Simulation summary

crystal & space group & case & method & remark & result \\
\hline
InGa5P3Sb3 & P3m1 & -2% biaxial strain in the (11-20) plane & PBEsol & - & strain energy 6.734 meV atom⁻¹; direction-averaged in-plane stress σ$_{ip}$ (positive for tension) -2.252 GPa \\
PbSi$_7$C$_2$Ge$_6$ & Imm2 & uniaxial strain ε = +1.6% along [001] & PBEsol & without LO-TO splitting & highest phonon wavenumber at q = 0 (without LO–TO splitting) 619 cm⁻¹ \\
AgSbSe & Pmn2$_1$ & - & r²SCAN & - & cell volume per atom 25.3 Å³/atom \\
In$_2$GaAlSb$_4$ & I$\bar{4}$ & - & r²SCAN & - & calculated VBM–CBM gap 0.57 eV \\
LaY$_2$TiO & P4/mmm & - & SCAN & - & calculated VBM–CBM gap 0.00 eV \\
BaLiBSe$_3$ & C2/m & P = 6 GPa & r²SCAN & - & wavenumber of the lowest-lying optical phonon at the Brillouin zone centre (negative if imaginary) 21.79 cm⁻¹ \\
In$_2$AlGaS$_4$ & Cm & biaxially strained by -0.5% in the (010) plane & r²SCAN & - & cell volume per atom 23.8 Å³/atom \\
Sc$_2$N & P$\bar{3}$m1 & - & LAK & - & electronic DOS in a window of about ±0.2 eV centered on the Fermi energy 0.886 states/eV per atom; average v$_F$ 2.488 10⁵ m/s \\
Ba$_4$SbP & Cmcm & - & TM & doubtful & electronic DOS in a window of about ±0.4 eV centered on the Fermi energy 0.602 states/eV per atom \\
Pd$_5$Al & P4/mmm & - & HSE06 & - & E$_{form}$ -0.49 eV/atom \\
TaRhIrAl & Pmmm & - & HSE06 & - & calculated VBM–CBM gap 0.00 eV \\
SrO$_3$ & Aea2 & - & HSE06+BSE & - & binding energy of the lowest Q = 0 exciton 2.543 eV \\
W3TiC4 & Pmm2 & - & BEEF-vdW & - & cell volume per atom 10.6 Å³/atom \\
Ti5WC3 & P3m1 & - & r²SCAN & - & E$_{form}$ -0.67 eV/atom \\
LaNiZnGe$_2$ & I$\bar{4}$m2 & - & SevenNet-l3i5 (machine-learned potential) & without LO-TO splitting & highest phonon wavenumber at q = 0 (without LO–TO splitting) 219 cm⁻¹ \\
YScIn$_2$N$_4$ & P4mm & biaxially strained by +1% in the (001) plane & r²SCAN & - & cell volume per atom 13.0 Å³/atom \\